{"compound": "WNbS2Se2", "space_group": "P-6m2", "method": "PBE+D3(BJ)", "theoretical density [g/cm^3]": 7.189, "mean NN distance [Å]": 2.501, "lattice parameter a [Å]": 3.275, "unit-cell edge length c [Å]": 12.41, "mean distance d_avg of the 6 nearest atoms from the Nb site [Å]": 2.568}
{"compound": "HfTi3Si4", "space_group": "Pmn21", "system": "20% unlike-species pairs, Pmn21 ordering", "method": "r2SCAN", "cell volume per atom [Å³ per atom]": 15}